- Sc2Rh5B2Si (space group P4/mbm), C-for-B substitution (C_{B}), 1 of 8 replaced: HSE06 energy of substitution 2.34 eV
- ZrTa2Ir9 (space group P4/mmm), neutral vacant Ir site (Va_{Ir}) (site 4 of 4), simulation box of 24 atoms: r2SCAN+SOC density of electronic states g(E) within roughly 0.4 eV on either side of the Fermi level 0.581 states/eV per atom
- Nb5Mo4Fe (space group P4/mmm), (101) surface, film thickness 9.3 Å: r²SCAN (remark: doubtful) density of electronic states g(E) within roughly 0.2 eV on either side of the Fermi level 0.835 states/eV per atom, largest local magnetic moment (spin contribution) 2.015 μB
- PtNi3Al4 (space group I4/mmm): PET-OMat-S (machine-learned potential) (remark: without LO-TO splitting) highest Γ-point phonon frequency 351 cm⁻¹
- FrK2NbO4 (space group I-42m), (100) surface, film thickness 13.0 Å: HSE06 calculated band gap 4.36 eV
- Cu2Al3 (space group P-3m1), Hf-for-Cu substitution (Hf_{Cu}), 1 of 12 replaced: BLYP density of electronic states g(E) within roughly 0.4 eV on either side of the Fermi level 0.291 states/eV per atom
- CsNa2P (space group Pmmn), neutral vacant P site (Va_{P}), relative to the pure elements, supercell of 32 atoms: BEEF-vdW defect formation enthalpy ΔH_f 2.43 eV
- TaCo (space group Cmcm): HISS density of electronic states g(E) within roughly 0.4 eV on either side of the Fermi level 0.582 states/eV per atom